Computed values

- decomposition of CNH* into CN* and H* over Si/Ti-terminated TiSi2(131) in the C54 phase (lattice constants ordered a < b < c): r²SCAN+rVV10//rev-vdW-DF2 (remark: not checked against measurements) surface reaction energy ΔE, each adsorbate in its own cell 0.01 eV
- the reaction Al(C2H5)I2* → Al(C2H5)I* + I* on Al/Sc-terminated Al3Sc(111): optB88-vdW//rev-vdW-DF2 (remark: this method puts whole depositions too far uphill) surface reaction energy ΔE, each adsorbate in its own cell -0.05 eV
- gas-phase dissociative electron attachment e⁻ + SiBr(NMe2) → SiBr + NMe2⁻: B2GP-PLYP-D3(BJ)//ωB97X-D3(BJ) (remark: not checked against measurements) thermochemical reaction threshold ΔE(0 K) 3.54 eV
- SiCH3* + H* → CH4* + Si* on Ni(111): optB88-vdW//rev-vdW-DF2 (remark: the same calculation in rev-vdW-DF2 missed its lab check) ETS − EIS, with the reactants adsorbed separately as the initial state 2.23 eV
- gas-phase insertion reaction of SiH2 with ScCl3 giving Sc(SiH2Cl)Cl2: ωB97X-D3(BJ) reacting Sc-Cl bond length in reactant 1 2.27 Å, Sc–Cl Mayer bond order in the first reactant (reacting bond) 1.09, Sc Hirshfeld charge (first reactant) 0.70 e
- gas-phase dissociative electron attachment e⁻ + InMe2(OMe) → InMe2⁻ + OCH3: PBE0-D3(BJ)//ωB97X-D3(BJ) (remark: not checked against measurements) thermochemical reaction threshold ΔE(0 K) 2.01 eV
- breakdown of Rh(CH2CHCH2)(CO) already adsorbed on Al/Rh-terminated RhAl(110) into Rh(CH2CHCH2)* and CO*: rev-vdW-DF2 (remark: this method puts whole depositions too far uphill) surface reaction energy ΔE, each adsorbate in its own cell 0.36 eV
- overlayer of CHC on Si-terminated CoSi2(111), 1.12 nm² cell: optB88-vdW//rev-vdW-DF2 (remark: not checked against measurements; the surface itself rearranges; lies above a mixture of thinner and denser layers in rev-vdW-DF2) adsorbate formation energy averaged over the layer, 10.8 nm⁻², with chemical potentials set by CH4(g) and H2(g) 3.77 eV